Simulation summary

ZnScGaZrN4 (R3m)
functional: DFT-HSE06
theoretical bandgap: 2.34 eV

ordered In0.5Ga0.5Se0.5S0.5 (R3m)
functional: DFT-HSE06
theoretical bandgap: 1.69 eV

NaCo(CO3)2 (R-3)
functional: r2SCAN+U
theoretical bandgap: 2.79 eV

Ga6AlAs7 (R3)
functional: DFT-HSE06
theoretical bandgap: 1.57 eV

Na4MoSe5 (P-1)
functional: DFT-r2SCAN
theoretical bandgap: 0.33 eV

Ru4B (P63/mmc)
functional: DFT-r2SCAN
theoretical bandgap: 0.00 eV

BiFeO3 (P63cm)
functional: DFT-HSE06
theoretical bandgap: 2.36 eV

Pd8Si (Cmmm)
functional: DFT-r2SCAN
theoretical bandgap: 0.00 eV

NaLiS (Pnma)
functional: DFT-HSE06
theoretical bandgap: 4.41 eV

Y2ZnRuO6 (P21/m)
functional: DFT-r2SCAN
theoretical bandgap: 0.44 eV

S (I222)
functional: DD-RSH-CAM
theoretical bandgap: 4.06 eV
lab value: S (Fddd): band gap 2.5 eV

Li22Cu4O13 (C2/m)
functional: DFT-HSE06
theoretical bandgap: 3.22 eV

EuHfF7 (P21)
functional: DFT-HSE06
theoretical bandgap: 5.11 eV

Bi2PtO6 (P321)
functional: r2SCAN+rVV10
remark: without spin-orbit coupling
theoretical bandgap: 0.41 eV

YAg3PdO4 (R3)
functional: DFT-r2SCAN
theoretical bandgap: 1.02 eV

ordered RhCd0.5Zn0.5 (Fm-3m)
functional: DFT-HSE06
theoretical bandgap: 0.00 eV

La2Co2S5 (Cmc21)
functional: HSE06+D3
theoretical bandgap: 1.89 eV

Ca2Sc2O5 (P21/m)
functional: DFT-r2SCAN
theoretical bandgap: 3.34 eV

LaNi2O3(NO2) (P21)
functional: r2SCAN+U
theoretical bandgap: 0.75 eV

BaAl2Sb2O7 (R32)
functional: DFT-r2SCAN
theoretical bandgap: 3.78 eV

C28H2O10N28S4 (P-1)
functional: HSE06+D3
theoretical bandgap: 1.67 eV

In2TeS4 (I4/m)
functional: DFT-HSE06
theoretical bandgap: 2.39 eV

tetragonal Nb5Ge3
functional: DFT-r2SCAN
theoretical bandgap: 0.00 eV
lab value: band gap 0 eV (a metal, no gap)

Sr7Sc6TiO18 (R-3)
functional: DFT-HSE06
theoretical bandgap: 4.89 eV